DFT results

At the PBE+U level, YV2F11 [I4/mcm] shows a maximum local spin moment of 0.990 μ_B.
At the r2SCAN level, a sheet of CuCl2 (+3% uniaxial strain in its plane, at right angles to a shortest lattice vector) shows a maximum local spin moment of 0.543 μ_B.
According to PBE+U, CrNiFe4O8 [Imm2] has a maximum local spin moment of 4.270 μ_B.
According to r2SCAN, Li4Fe3CoO8 [C2/m] has a maximum local spin moment of 4.120 μ_B.